{"compound": "Mg2Cd2S3Se", "space_group": "Cmmm", "system": "neutral vacancy on the S sublattice (next to 2 Cd and 4 Mg), 32-atom simulation cell, with respect to the elemental phases", "method": "r²SCAN", "E_f [eV]": 3.81}
{"compound": "YbRu2P2", "space_group": "I4/mmm", "method": "rMS-RPBEl", "DOS within ~0.4 eV of E_F [states/eV per atom]": 0.319}
{"compound": "RuPt8(110) surface", "space_group": "I4/mmm", "system": "5.9 Å thick film", "method": "vdW-DF-cx", "work function [eV]": 5.61}
{"compound": "PtTaNbTe6", "space_group": "Cm", "method": "HSE", "remark": "doubtful: it includes the strain energy of another functional's geometry", "formation energy referenced to the C2/m phases of PtNb2Te6 and PtTa2Te6 [meV per atom]": 0.093}
{"compound": "In2PSb", "space_group": "P1", "system": "neutral P antisite on the Sb site (site 2 of 2), 36-atom simulation cell, with respect to the elemental phases", "method": "GGA-PBEsol", "E_f [eV]": -0.10}
{"compound": "HgZn2S2Se(11-20) surface", "space_group": "R3m", "system": "7.9 Å thick film", "method": "LDA", "EA [eV]": 4.30}
{"compound": "La3RuIn(10-10) surface", "space_group": "P6_3/mmc", "system": "19.5 Å thick film", "method": "r²SCAN", "average nearest-neighbor distance [Å]": 2.941, "film thickness (nucleus to nucleus) [Å]": 17.84, "shortest interatomic distance [Å]": 2.667}
{"compound": "Bi2Se3O10", "space_group": "C2/c", "system": "Te substituting for Se (4-fold site), 1 in 6", "method": "mBEEF", "remark": "doubtful: it includes the strain energy of another functional's geometry", "ΔE_sub [eV]": -0.22}
{"compound": "LiNbO3-type ZnTiO3", "space_group": "R3c", "system": "Mg substituting for Ti, 25% Mg", "method": "HSE", "calculated largest gap near E_F [eV]": 3.317, "calculated gap between the highest occupied and lowest unoccupied levels [eV]": 0.839, "total magnetic moment per cell [Bohr magnetons]": 2, "largest atomic spin magnetic moment [Bohr magnetons]": 0.486, "measured": "undoped ZnTiO3 (R-3): band gap = 3.1 eV"}
{"compound": "RhPSe", "space_group": "P2_13", "method": "GGA-PBEsol", "median energy of optical excitations [eV]": 3.081}
{"compound": "LaPdIn4Ga2", "space_group": "P4/mmm", "method": "r²SCAN", "unit-cell parameter a [Å]": 4.598, "unit cell dimension c [Å]": 8.612}
{"compound": "ZnVAlO4", "space_group": "Imma", "system": "neutral vacancy on the O sublattice (next to 2 Al, 1 V and 1 Zn), 28-atom simulation cell, with respect to the elemental phases", "method": "r²SCAN", "E_f [eV]": 5.77}
{"compound": "BaYIn2", "space_group": "P4/mmm", "system": "neutral In vacancy, 32-atom cell, from the pure elements", "method": "rev-vdW-DF2", "remark": "doubtful: it includes the strain energy of another functional's geometry", "E_f [eV]": 1.43}
{"compound": "Ni3Cu7(010) surface", "space_group": "C2/m", "system": "7.1 Å thick film", "method": "r²SCAN", "work function [eV]": 4.73}
{"compound": "VHf2S6", "space_group": "P-31m", "method": "r²SCAN", "DOS within ~0.4 eV of E_F [states/eV per atom]": 0.343, "spin polarization near the Fermi level [%]": 82.43, "largest atomic spin magnetic moment [Bohr magnetons]": 1.199}
{"compound": "Nb2AlC MAX phase", "space_group": "P6_3/mmc", "system": "Bi replacing Al, 1/8 substitution", "method": "HISS", "DOS within ~0.4 eV of E_F [states/eV per atom]": 0.297}
{"compound": "Ta5C2N3", "space_group": "Cm", "system": "neutral C vacancy (site 1 of 2), 30-atom cell, from the pure elements", "method": "vdW-DF3-opt1", "remark": "doubtful: it includes the strain energy of another functional's geometry", "E_f [eV]": 2.08}
{"compound": "LaTiO3(100) surface", "space_group": "C2/m", "system": "13.1 Å thick film", "method": "HISS+SOC", "IP [eV]": 1.74}
{"compound": "Cd2Hg2STe3", "space_group": "P3m1", "method": "HSE", "calculated gap between the highest occupied and lowest unoccupied levels [eV]": 0.077}
{"compound": "Mg2Sc2Pt3", "space_group": "R-3m", "method": "LDA", "DOS within ~0.2 eV of E_F [states/eV per atom]": 0.529}
{"compound": "Y8GaAl2", "space_group": "P-1", "system": "neutral Al interstitial, 33-atom cell", "method": "r²SCAN", "max. displacement of host atoms [Å]": 0.850}
{"compound": "CuTa2O6(100) surface", "space_group": "Imm2", "system": "8.5 Å thick film", "method": "GGA-PBEsol", "IP [eV]": 6.78}
{"compound": "CdSbO3", "space_group": "R3", "method": "r²SCAN", "stiffness matrix element C33 [GPa]": 141.9, "stiffness matrix element C44 [GPa]": 29.49, "ν_VRH": 0.445}
{"compound": "Ruddlesden-Popper Sr2TiO4", "space_group": "I4/mmm", "system": "Ta substituting for Ti, 1 in 9", "method": "WC", "remark": "doubtful", "total magnetic moment per cell [Bohr magnetons]": 0.103, "largest atomic spin magnetic moment [Bohr magnetons]": 0.011}
{"compound": "In6HgTe4", "space_group": "P-1", "method": "r²SCAN", "ΔE_f [eV per atom]": -0.24}
{"compound": "Li2IrSi3", "space_group": "P6_3/mmc", "system": "neutral N in an interstitial position, 36-atom simulation cell, with respect to the elemental phases", "method": "HSE", "remark": "doubtful: it includes the strain energy of another functional's geometry", "E_f [eV]": 0.65}
{"compound": "In3Ga2As2Sb3", "space_group": "C2", "system": "N replacing As (next to 4 In), 1/6 substitution", "method": "r²SCAN50", "remark": "doubtful", "calculated largest gap near E_F [eV]": 1.950, "calculated gap between the highest occupied and lowest unoccupied levels [eV]": 1.950}
{"compound": "V4Co5", "space_group": "I4/mmm", "method": "GAM", "remark": "doubtful: it includes the strain energy of another functional's geometry", "ΔE_f [eV per atom]": 0.06}
{"compound": "Sc6Ag5Bi", "space_group": "Immm", "system": "neutral vacancy on the Ag sublattice (site 3 of 3), 24-atom simulation cell, with respect to the elemental phases", "method": "OFR2", "remark": "doubtful: it includes the strain energy of another functional's geometry", "E_f [eV]": 1.32}
{"compound": "La2PdCuGe2", "space_group": "P-6m2", "method": "r²SCAN", "unit-cell parameter a [Å]": 4.313, "unit cell dimension c [Å]": 8.451}
{"compound": "Ag2Cu3In", "space_group": "Cm", "system": "(010) surface, 9.1 Å film", "method": "optB88-vdW", "DOS within ~0.2 eV of E_F [states/eV per atom]": 0.384}
{"compound": "LaMnSiN", "space_group": "P4/nmm", "system": "neutral B interstitial, 32-atom cell, from the pure elements", "method": "LDA", "remark": "doubtful: it includes the strain energy of another functional's geometry", "E_f [eV]": -0.43}